Cu4Zn2Si2Se7S [Pm]
functional: PET-OMAD-S (machine-learned potential)
V/N: 20.3 Å^3/atom

potassium indium fluoride (KIn3F4) [Pm]
functional: DFT (r2SCAN)
D_calc: 4.727 g/cc
avg. NN distance rNN: 2.315 Å
unit-cell parameter a: 5.740 Å
b lattice parameter: 4.697 Å
c-axis length: 6.019 Å
∠(a, c) of the conventional cell: 95.81 deg